Simulation summary

an IrCoSi2(001) slab (#4) (film thickness 9.2 Å) was studied in MACE-MPA-0 (machine-learned potential), where its surface energy γ equals 1.7 J/m^2. A sheet of In3Se2S (Cm) (2 layers) was studied in PBE+D3(BJ), where its CBM depth below vacuum equals 4.6 eV. Within DFT-PBEsol, N-site C (4-fold site) in magnesium silicon nitride (#160) (7.14% C-doped) is found to have a cell parameter a of 3.074 angstrom, a c-axis length of 16.06 angstrom, an avg. dopant–NN distance of 1.723 angstrom and a lattice volume change on a per-atom basis of 0.903 %. BaSrHfTiO6 (#47) was studied in DFT-PBE, where its mean Hf–neighbor distance (5 nearest neighbors) equals 2.070 angstrom. tin antimonide (#119) was studied in MACE-MPA-0 (machine-learned potential), where its heat of formation equals 0.0 eV atom⁻¹. Ta3W3C5 (#8) was studied in DFT-r2SCAN, where its heat of formation equals -0.3 eV atom⁻¹. In5Ga2N7 (R3m) was studied in PW91 (remark: doubtful: it includes the strain energy of another functional's geometry), where its heat of formation equals -0.1 eV atom⁻¹. Within PBE+D3(BJ), a nanosheet of Hf2ZrS2Se4 (#8) (N = 2 layers) is found to have a harmonic average of the effective mass of holes over crystal directions of 0.197 m_0.